Relaxed structures from a DFT study of these cases:
- an O vacancy with added F near the interface of amorphous HfO2 on amorphous Al2O3
- an O vacancy near the interface of amorphous HfO2 on amorphous Al2O3

They can include metastable forms and reference structures, such as a clean host or a free molecule. Learned potentials proposed many of the starting structures, and made any amorphous part.

A periodic cell (Al52FHf40O158, net moment 1 μB), relaxed in HSE06:
251
Lattice="11 0 0 0 11 0 0 0 23.3476" pbc="T T T"
O 6.584 2.681 0.006
O 0.697 4.5 0.107
Al 3.397 7.131 0.088
Hf 10.968 6.538 0.208
Hf 1.177 9.529 0.281
Hf 4.653 2.229 0.427
O 2.411 0.181 0.453
O 9.616 2.999 0.507
O 3.787 5.443 0.621
O 6.979 7.208 0.628
Hf 8.132 1.713 0.838
Hf 4.439 10.023 1.002
O 8.848 10.823 0.98
Hf 8.01 8.924 1.147
O 1.359 7.675 1.207
O 9.819 7.987 1.319
O 4.423 7.775 1.497
O 0.931 1.88 1.592
O 7.507 4.967 1.582
O 6.292 9.983 1.714
Hf 5.514 5.786 1.828
O 4.336 1.018 1.982
O 5.06 3.688 2.007
Hf 0.032 3.675 2.065
O 10.243 5.548 2.05
O 0.603 9.997 2.171
O 3.069 9.78 2.519
Hf 2.228 0.666 2.669
O 7.062 1.541 2.69
O 1.689 4.314 2.897
Hf 0.155 8.135 2.955
O 8.065 9.105 3.248
Hf 8.552 5.282 3.324
O 9.524 3.406 3.477
O 6.792 6.492 3.467
O 4.338 6.151 3.617
O 1.835 7.135 3.605
Hf 3.628 8.109 3.553
Hf 5.265 2.572 3.671
Hf 6.886 10.697 3.69
O 3.445 1.706 4.094
O 9.646 7.028 4.082
O 5.117 9.509 4.091
O 7.021 3.91 4.258
O 1.171 0.847 4.364
Hf 2.583 5.122 4.383
O 8.836 0.402 4.47
O 4.465 4.043 4.822
Hf 7.692 7.902 4.84
O 0.074 9.026 4.793
Hf 8.408 2.36 4.927
O 6.37 1.463 5.171
Hf 10.693 10.953 5.348
Hf 5.893 5.488 5.357
O 1.891 3.539 5.51
O 7.98 5.898 5.519
O 3.34 8.161 5.579
O 6.966 9.798 5.62
O 1.536 6.094 5.93
O 5.949 7.489 5.875
Hf 2.519 1.563 5.969
O 10.232 1.923 6.019
O 10.279 5.1 6.074
Hf 10.638 7.204 6.052
Hf 4.898 9.337 6.191
O 4.145 0.27 6.275
O 8.95 8.452 6.296
F 4.041 5.766 6.686
O 1.374 10.997 6.713
O 8.22 3.156 6.771
O 4.337 2.906 6.954
Hf 0.844 4.261 7.064
Hf 5.713 1.261 7.302
O 6.429 5.026 7.281
O 0.959 8.282 7.314
O 9.932 10.629 7.346
Hf 8.584 5.059 7.367
Hf 2.651 7.233 7.406
Hf 7.999 9.863 7.438
O 7.771 0.849 7.558
O 1.652 2.425 7.782
O 9.792 6.773 7.873
O 5.91 10.208 7.888
Hf 9.514 1.819 7.98
O 3.809 8.781 7.998
O 1.736 5.565 8.329
O 10.189 3.828 8.359
Hf 0.696 10.055 8.378
Hf 5.196 4.349 8.724
O 4.118 1.034 8.87
O 6.144 2.548 8.86
O 10.976 0.847 9.328
O 8.357 9.14 9.263
O 3.45 3.633 9.404
O 8.297 5.465 9.408
O 4.365 6.071 9.484
Hf 4.332 10.067 9.522
Hf 2.266 1.888 9.673
O 2.189 10.528 9.673
Hf 9.487 7.357 9.796
O 8.873 2.227 9.901
O 0.045 8.715 9.883
O 2.362 7.416 10.144
O 5.774 8.571 10.145
Hf 2.454 5.323 10.203
O 1.245 3.72 10.503
Hf 9.419 4.098 10.47
O 5.901 0.03 10.561
Hf 5.524 1.975 10.758
O 5.697 4.076 10.772
O 10.485 5.961 10.952
Hf 7.332 9.629 11.026
Hf 4.493 7.351 11.066
Hf 10.206 0.931 11.267
O 3.655 1.745 11.322
O 3.622 9.206 11.339
Hf 1.523 8.958 11.412
O 8.436 7.866 11.459
O 1.264 1.449 11.601
O 8.286 0.329 11.717
O 10.236 2.857 11.953
O 8.184 4.475 12.021
Al 6.47 4.832 12.105
O 3.253 5.906 12.056
O 6.141 6.571 12.088
O 10.939 10.154 12.086
Al 0.941 3.259 12.183
O 6.406 2.098 12.62
Al 10.742 6.257 12.707
Al 2.693 1.238 12.762
O 1.085 7.465 12.802
Al 7.539 7.367 12.96
O 6.937 9.124 12.975
O 0.678 4.809 13.097
O 2.064 10.467 13.247
Al 8.072 1.361 13.264
O 2.185 2.898 13.421
O 9.08 6.321 13.534
O 4.195 0.644 13.636
O 9.835 0.839 13.593
Al 2.713 6.567 13.646
O 6.554 4.607 13.869
O 3.535 8.176 13.933
Al 0.279 10.701 13.873
Al 8.347 4.577 13.968
Al 5.583 1.564 14.125
O 8.615 2.841 14.212
Al 3.547 10.02 14.25
O 6.987 0.498 14.463
O 4.339 5.868 14.504
Al 6.813 9.73 14.637
Al 1.477 4.082 14.699
O 6.748 7.328 14.722
O 0.802 1.193 14.938
Al 10.176 2.138 14.9
Al 4.882 7.539 15.005
Al 5.347 4.608 15.131
O 1.907 5.837 15.102
O 5.148 9.502 15.237
O 10.747 9.664 15.224
O 10.782 3.83 15.339
O 5.185 2.805 15.351
O 8.171 9.2 15.642
O 8.382 5.209 15.786
O 3.023 10.788 15.78
Al 8.158 7.328 15.903
O 2.349 3.189 16.015
Al 2.144 1.329 16.059
O 9.927 7.1 16.218
O 9.535 1.217 16.27
Al 10.187 5.193 16.443
Al 9.278 10.419 16.376
Al 0.001 8.479 16.526
O 4.289 7.377 16.666
Al 2.194 6.253 16.836
O 5.798 4.879 16.875
Al 4.298 10.306 17.003
Al 5.449 2.406 17.129
O 1.569 7.928 17.178
O 5.237 0.738 17.282
O 7.192 2.846 17.348
Al 7.586 4.654 17.315
O 0.646 5.526 17.391
O 7.312 7.152 17.483
Al 8.446 1.647 17.553
O 7.974 10.966 17.629
O 10.309 9.722 17.668
O 2.425 1.537 17.767
Al 2.496 3.381 17.799
Al 5.577 7.624 17.812
O 9.515 4.354 17.917
O 3.136 5.186 17.905
O 5.496 9.346 18.013
O 2.928 10.059 18.225
O 4.352 3.168 18.395
Al 4.849 4.978 18.45
Al 2.064 8.661 18.719
Al 6.85 10.218 18.709
O 1.119 3.56 18.957
O 9.092 2.018 19.119
Al 0.082 5.059 19.065
O 7.557 5.109 19.054
O 5.271 6.583 19.174
Al 2.626 0.498 19.265
Al 7.967 6.933 19.262
Al 10.607 10.375 19.323
O 9.696 6.821 19.488
O 7.623 8.815 19.497
O 0.802 0.623 19.569
Al 8.752 3.807 19.559
O 0.615 8.972 19.695
O 2.987 7.909 20
O 6.64 0.417 20.062
O 1.052 6.225 20.068
Al 0.944 2.304 20.178
O 2.705 2 20.287
O 5.294 4.428 20.263
Al 3.924 3.225 20.423
Al 8.225 1.238 20.515
O 10.186 4.202 20.53
Al 10.931 7.548 20.467
O 9.384 10.759 20.512
O 3.697 10.627 20.576
O 7.76 3.02 20.812
Al 2.636 6.314 20.858
Al 5.686 6.06 20.975
O 7.232 6.933 21
Al 5.239 0.275 21.228
O 2.951 4.548 21.189
Al 7.217 8.678 21.205
Al 3.95 8.87 21.166
O 5.014 2.246 21.454
O 5.632 9.362 21.47
Al 6.36 3.445 21.679
O 4.319 6.958 21.749
O 0.439 2.431 21.881
O 10.976 8.059 22.175
O 8.324 1.062 22.276
Al 10.307 3.839 22.332
O 6.336 5.058 22.427
O 8.313 9.201 22.446
Al 9.381 10.653 22.38
O 1.973 6.385 22.549
O 9.367 5.474 22.715
O 0.103 10.962 22.756
O 3.16 8.911 22.871
O 5.084 0.356 22.997
Al 2.494 4.575 22.967
Al 1.29 1.511 23.195
O 2.803 2.812 23.26
Al 7.729 5.734 23.299

A periodic cell (Al52FHf40O158, charge -1), relaxed in HSE06:
251
Lattice="11 0 0 0 11 0 0 0 23.3476" pbc="T T T"
O 0.702 4.526 0.108
Al 3.397 7.167 0.088
Hf 10.962 6.564 0.215
Hf 1.182 9.566 0.31
Hf 4.671 2.251 0.425
O 2.419 0.212 0.462
O 9.629 3.01 0.508
O 3.782 5.482 0.626
O 6.97 7.212 0.639
Hf 8.147 1.719 0.84
Hf 4.436 10.043 1.013
O 8.857 10.825 0.969
O 1.348 7.702 1.211
Hf 7.997 8.939 1.157
O 9.802 7.997 1.319
O 4.417 7.837 1.475
O 0.947 1.912 1.603
O 7.506 4.977 1.602
O 6.292 10.012 1.72
Hf 5.5 5.824 1.847
O 4.352 1.053 1.984
O 5.082 3.705 1.96
Hf 0.032 3.701 2.078
O 10.23 5.563 2.057
O 0.582 10.018 2.182
O 3.057 9.831 2.524
Hf 2.257 0.723 2.699
O 7.095 1.55 2.675
O 1.684 4.35 2.901
Hf 0.122 8.165 2.97
Hf 8.541 5.284 3.348
O 8.054 9.113 3.256
O 9.529 3.41 3.483
O 6.777 6.481 3.491
O 4.292 6.244 3.558
O 1.781 7.175 3.624
Hf 3.586 8.155 3.581
Hf 5.279 2.616 3.661
Hf 6.878 10.716 3.71
O 3.482 1.732 4.115
O 9.614 7.035 4.093
O 5.119 9.492 4.095
O 7.038 3.905 4.281
O 1.207 0.87 4.384
Hf 2.592 5.163 4.383
O 8.854 0.411 4.49
O 4.472 4.14 4.663
O 0.04 9.053 4.808
Hf 8.405 2.363 4.936
Hf 7.671 7.905 4.855
O 6.376 1.446 5.131
Hf 5.881 5.475 5.415
Hf 10.727 10.99 5.36
O 1.939 3.542 5.494
O 7.946 5.904 5.562
O 3.317 8.157 5.598
O 6.953 9.797 5.627
O 1.499 6.081 5.939
O 5.933 7.475 5.901
Hf 2.611 1.608 6.036
O 10.253 1.963 6.036
O 10.223 5.088 6.044
Hf 10.619 7.19 6.054
O 4.157 0.229 6.247
Hf 4.886 9.3 6.217
O 8.926 8.445 6.314
F 3.986 5.727 6.616
O 1.405 0.016 6.745
O 8.194 3.143 6.783
O 4.391 2.829 7.03
Hf 0.791 4.212 6.99
Hf 5.647 1.266 7.293
O 6.383 4.998 7.348
O 0.951 8.257 7.316
O 9.932 10.638 7.346
Hf 8.553 5.045 7.403
Hf 7.977 9.874 7.442
Hf 2.62 7.169 7.502
O 7.756 0.853 7.566
O 1.643 2.432 7.787
O 9.78 6.757 7.866
O 5.899 10.172 7.909
Hf 9.497 1.808 7.982
O 3.816 8.725 8.021
O 10.158 3.818 8.329
O 1.695 5.445 8.291
Hf 0.682 10.023 8.355
Hf 5.003 4.124 8.584
O 4.004 0.91 8.853
O 6.104 2.455 8.935
O 0.028 0.837 9.326
O 4.246 5.955 9.343
O 8.351 9.152 9.268
O 8.38 5.447 9.456
Hf 4.333 10 9.544
Hf 2.252 1.763 9.641
O 3.283 3.566 9.598
O 2.154 10.412 9.733
Hf 9.447 7.344 9.793
O 8.958 2.216 9.923
O 2.251 7.362 9.931
O 10.995 8.725 9.869
O 5.809 8.518 10.12
Hf 2.289 5.301 10.204
O 0.897 3.836 10.517
Hf 9.594 4.085 10.469
O 5.87 10.989 10.594
Hf 5.536 1.955 10.842
O 5.635 4.04 10.783
Hf 4.555 7.19 10.913
O 10.512 6.056 10.976
Hf 7.326 9.621 11.027
Hf 10.216 0.909 11.262
O 3.667 1.62 11.319
Hf 1.514 8.908 11.327
O 3.617 9 11.293
O 8.416 7.867 11.466
O 1.274 1.495 11.58
O 8.293 0.318 11.722
O 8.261 4.461 12.01
Al 6.536 4.785 12.039
O 3.203 5.974 12.001
O 6.161 6.524 12.033
O 10.19 2.775 12.063
O 10.98 10.148 12.079
Al 0.888 3.25 12.204
O 6.444 2.093 12.661
Al 10.733 6.292 12.73
Al 2.699 1.247 12.77
O 1.094 7.473 12.808
Al 7.516 7.354 12.953
O 6.918 9.113 12.979
O 0.631 4.813 13.112
O 2.095 10.497 13.236
Al 8.105 1.345 13.282
O 2.195 2.934 13.392
O 9.069 6.346 13.55
O 9.827 0.776 13.641
Al 2.709 6.618 13.622
O 4.207 0.672 13.68
O 6.585 4.615 13.828
Al 8.372 4.56 13.94
Al 0.307 10.684 13.865
O 3.498 8.208 14.007
Al 5.613 1.561 14.163
O 8.622 2.825 14.25
Al 3.545 10.035 14.266
O 7.01 0.485 14.484
O 4.355 5.887 14.467
Al 6.824 9.717 14.641
Al 1.487 4.098 14.692
O 6.738 7.327 14.723
O 0.831 1.206 14.909
Al 10.193 2.125 14.9
Al 4.872 7.553 15.008
Al 5.38 4.635 15.095
O 1.927 5.848 15.087
O 10.785 9.658 15.23
O 5.215 2.834 15.346
O 10.8 3.821 15.35
O 5.159 9.513 15.257
O 8.197 9.188 15.629
O 8.397 5.211 15.779
O 3.018 10.791 15.795
Al 8.176 7.312 15.88
O 2.367 3.197 16.004
Al 2.156 1.34 16.055
O 9.946 7.095 16.215
O 9.582 1.214 16.293
Al 10.204 5.19 16.439
Al 9.298 10.417 16.364
Al 0.016 8.475 16.531
O 4.298 7.37 16.674
Al 2.216 6.263 16.824
O 5.814 4.888 16.859
Al 4.313 10.319 16.998
Al 5.465 2.431 17.121
O 1.585 7.932 17.182
O 5.24 0.762 17.251
O 7.213 2.851 17.347
Al 7.599 4.659 17.305
O 0.666 5.53 17.381
O 7.328 7.16 17.471
Al 8.467 1.648 17.55
O 7.981 10.97 17.611
O 10.316 9.72 17.669
O 2.427 1.55 17.764
Al 2.507 3.393 17.792
Al 5.595 7.635 17.806
O 9.535 4.36 17.916
O 3.149 5.193 17.897
O 5.511 9.359 18.011
O 2.943 10.072 18.228
O 4.367 3.18 18.386
Al 4.863 4.991 18.439
Al 2.078 8.672 18.718
Al 6.871 10.222 18.707
O 1.131 3.572 18.955
O 7.571 5.115 19.042
O 9.113 2.019 19.116
Al 0.094 5.072 19.059
O 5.286 6.595 19.166
Al 2.636 0.514 19.264
Al 7.979 6.938 19.251
Al 10.619 10.382 19.322
O 9.711 6.823 19.474
O 7.644 8.822 19.488
O 0.812 0.634 19.571
Al 8.767 3.812 19.552
O 0.627 8.979 19.694
O 3.001 7.924 19.998
O 6.653 0.427 20.052
O 1.066 6.238 20.061
Al 0.953 2.319 20.18
O 2.715 2.02 20.281
O 5.3 4.445 20.256
Al 3.931 3.246 20.428
Al 8.24 1.243 20.512
O 10.197 4.212 20.53
Al 10.938 7.554 20.463
O 9.393 10.758 20.508
O 3.707 10.649 20.572
O 7.765 3.024 20.793
Al 2.646 6.333 20.863
Al 5.694 6.074 20.975
O 7.239 6.944 20.984
Al 5.251 0.287 21.226
O 2.96 4.568 21.195
Al 7.226 8.686 21.196
Al 3.954 8.891 21.165
O 5.025 2.26 21.446
O 5.641 9.375 21.446
Al 6.376 3.454 21.673
O 4.328 6.976 21.748
O 0.455 2.45 21.885
O 10.953 8.061 22.167
O 8.344 1.072 22.268
Al 10.317 3.857 22.34
O 6.353 5.067 22.416
O 8.304 9.21 22.448
Al 9.386 10.654 22.385
O 1.976 6.414 22.547
O 9.363 5.481 22.721
O 0.109 10.977 22.755
O 3.155 8.941 22.857
O 5.092 0.365 22.993
Al 2.5 4.604 22.977
Al 1.307 1.542 23.208
O 6.608 2.684 23.336
O 2.817 2.84 23.261
Al 7.73 5.732 23.326

A periodic cell (Al52FHf40O158, charge +3), relaxed in HSE06:
251
Lattice="11 0 0 0 11 0 0 0 23.3476" pbc="T T T"
O 0.732 4.472 0.113
Hf 0.034 6.496 0.18
Hf 1.188 9.435 0.257
Hf 4.678 2.297 0.423
O 9.667 3.037 0.5
O 3.771 5.421 0.459
O 2.43 0.107 0.566
O 7.099 7.237 0.638
Hf 8.147 1.813 0.79
Hf 4.52 9.997 0.945
O 1.773 7.524 1.065
Hf 8.066 8.92 1.075
O 4.391 7.846 1.222
O 10.063 8.176 1.156
O 7.501 4.953 1.519
O 8.577 10.967 1.519
O 0.954 1.839 1.674
Hf 5.385 5.802 1.729
O 6.315 9.816 1.781
O 4.391 1.151 2.011
O 5.073 3.759 1.97
O 10.201 5.594 2.009
Hf 0.021 3.674 2.061
O 1.028 9.645 2.345
Hf 2.386 0.683 2.739
O 7.067 1.758 2.665
O 3.532 9.888 2.749
O 1.715 4.238 2.831
Hf 2.84 7.968 2.793
O 3.884 6.289 3.147
Hf 10.684 8.199 3.133
Hf 8.451 5.245 3.234
O 8.422 8.989 3.157
Hf 7.4 10.867 3.35
O 9.531 3.471 3.537
O 6.629 6.405 3.455
O 1.23 7.005 3.552
Hf 5.297 2.652 3.669
O 3.472 1.885 4.131
O 9.404 6.936 4.188
Hf 2.576 5.083 4.285
O 1.284 0.827 4.43
O 7.064 3.984 4.368
O 8.955 0.538 4.524
O 4.487 4.322 4.62
Hf 7.412 7.888 4.66
O 6.306 9.688 4.693
O 10.817 9.121 4.941
Hf 8.366 2.482 5.041
O 3.001 8.425 4.991
O 6.43 1.578 5.198
Hf 10.79 0.098 5.49
O 1.858 3.634 5.561
O 3.073 7.155 5.615
Hf 5.876 5.433 5.664
O 7.824 6.053 5.792
O 5.63 7.453 5.761
O 1.827 6.475 5.883
O 4.133 0.21 6.059
Hf 2.636 1.645 6.058
O 8.53 8.677 6.125
Hf 4.741 9.311 6.071
O 10.338 2.072 6.229
Hf 10.298 7.437 6.212
O 10.385 5.408 6.346
O 1.403 0.006 6.829
O 8.2 3.226 6.865
O 4.338 2.791 6.965
F 4.015 5.482 6.999
Hf 0.643 3.971 7.119
Hf 5.609 1.243 7.245
O 0.824 8.197 7.441
O 9.893 10.606 7.404
O 7.694 0.813 7.584
O 6.396 4.992 7.58
Hf 8.499 5.152 7.577
Hf 7.966 9.824 7.638
O 5.917 10.041 7.585
O 1.678 2.374 7.839
Hf 2.499 7.073 7.934
O 9.31 7.162 7.937
O 3.722 8.724 7.865
Hf 9.384 1.793 8.124
O 1.582 5.279 8.317
Hf 0.633 10.02 8.447
O 10.052 3.797 8.451
Hf 4.852 4.112 8.623
O 3.924 0.755 8.671
O 5.971 2.422 8.911
O 10.973 0.835 9.38
O 4.101 5.983 9.427
O 8.389 9.335 9.46
Hf 4.289 9.912 9.51
O 8.435 5.495 9.585
Hf 2.271 1.661 9.668
O 3.202 3.541 9.702
O 2.144 10.376 9.786
O 2.015 7.3 9.879
O 8.864 2.194 10.028
Hf 9.429 7.394 9.968
O 10.958 8.778 9.993
O 5.797 8.477 10.067
Hf 2.163 5.248 10.337
O 5.867 10.972 10.408
O 0.802 3.78 10.557
Hf 9.595 4.061 10.59
O 5.63 4.027 10.8
Hf 5.617 1.936 10.876
O 10.546 6.059 11.042
Hf 4.647 7.116 11.007
Hf 7.244 9.651 11.145
O 3.736 1.5 11.249
O 3.599 8.879 11.217
Hf 10.179 0.863 11.352
Hf 1.482 8.927 11.452
O 1.305 1.446 11.584
O 8.389 7.916 11.565
O 8.23 0.313 11.81
O 3.177 5.993 11.998
O 10.199 2.715 12.143
O 8.268 4.41 12.086
Al 6.543 4.707 12.112
O 6.222 6.468 12.081
Al 0.904 3.172 12.245
O 10.971 10.142 12.161
Al 2.753 1.202 12.747
O 6.451 2.106 12.709
Al 10.759 6.263 12.812
O 1.102 7.466 12.862
Al 7.524 7.329 13.049
O 6.81 9.085 13.043
O 0.697 4.781 13.091
O 2.131 10.436 13.212
Al 8.106 1.343 13.378
O 2.262 2.893 13.371
O 4.257 0.621 13.631
O 9.086 6.314 13.583
O 9.822 0.751 13.687
Al 2.746 6.604 13.658
O 6.588 4.57 13.892
Al 0.329 10.684 13.923
Al 8.376 4.537 14.032
O 3.565 8.188 13.977
Al 5.606 1.549 14.203
O 8.624 2.802 14.326
Al 3.588 10.009 14.276
O 6.996 0.477 14.539
O 4.379 5.857 14.459
Al 1.526 4.086 14.696
Al 6.818 9.714 14.708
O 6.762 7.285 14.772
O 0.865 1.2 14.898
Al 10.217 2.117 14.936
Al 4.899 7.518 15.032
Al 5.373 4.598 15.148
O 1.958 5.832 15.083
O 10.808 9.63 15.229
O 10.823 3.818 15.324
O 5.163 9.485 15.317
O 5.202 2.786 15.41
O 8.214 9.171 15.64
O 8.423 5.189 15.823
O 3.083 10.828 15.773
Al 8.201 7.301 15.933
Al 2.194 1.348 16.047
O 2.398 3.194 15.995
O 9.972 7.065 16.221
O 9.639 1.196 16.334
Al 10.241 5.179 16.445
Al 9.317 10.399 16.378
Al 0.046 8.438 16.51
O 4.296 7.304 16.683
Al 2.285 6.249 16.824
O 5.843 4.878 16.886
Al 4.336 10.307 17.011
O 1.614 7.906 17.146
Al 5.511 2.379 17.176
Al 7.624 4.656 17.347
O 0.737 5.471 17.34
O 5.329 0.702 17.383
O 7.245 2.845 17.37
O 7.343 7.153 17.505
Al 8.502 1.641 17.573
O 10.345 9.672 17.644
O 8.015 10.961 17.632
O 2.505 1.546 17.748
Al 2.542 3.383 17.783
Al 5.599 7.608 17.818
O 3.191 5.167 17.928
O 9.6 4.38 17.957
O 5.496 9.32 18.027
O 2.943 10.065 18.187
O 4.411 3.154 18.422
Al 4.907 4.967 18.454
Al 2.104 8.653 18.67
Al 6.826 10.264 18.689
O 1.18 3.512 18.951
Al 0.169 4.996 19.005
O 9.106 2.052 19.146
O 7.616 5.116 19.088
Al 2.687 0.496 19.237
O 5.332 6.566 19.184
Al 10.694 10.366 19.232
Al 7.976 6.974 19.289
O 0.859 0.619 19.542
O 9.681 6.925 19.542
O 7.571 8.852 19.525
Al 8.819 3.835 19.593
O 0.688 8.988 19.687
O 1.092 6.244 19.921
O 3.059 7.895 19.906
O 6.697 0.424 20.115
Al 1.013 2.277 20.194
O 2.761 1.962 20.298
O 5.373 4.415 20.271
Al 3.987 3.188 20.361
Al -0.001 7.551 20.43
O 9.449 10.775 20.39
Al 8.26 1.271 20.537
O 10.282 4.21 20.537
O 3.8 10.629 20.513
Al 2.675 6.275 20.705
O 7.873 3.048 20.919
Al 5.713 6.076 20.969
O 2.987 4.507 21.081
O 7.258 6.966 21.063
Al 3.974 8.883 21.097
Al 7.219 8.718 21.229
Al 5.277 0.307 21.256
O 5.063 2.247 21.439
Al 6.381 3.488 21.64
O 5.639 9.371 21.609
O 4.311 6.958 21.676
O 0.472 2.368 21.905
Al 9.547 10.611 22.12
O 0.079 8.071 22.163
O 8.47 0.98 22.325
Al 10.367 3.82 22.308
O 6.336 5.091 22.439
O 1.92 6.295 22.364
O 8.393 9.293 22.445
O 9.434 5.511 22.701
O 3.066 8.954 22.711
Al 2.494 4.532 22.845
O 0.079 10.927 22.898
O 5.158 0.414 23.04
O 2.8 2.773 23.233
Al 7.763 5.75 23.249
Al 3.313 7.121 23.248
Al 1.343 1.503 23.273
O 6.612 2.72 23.315
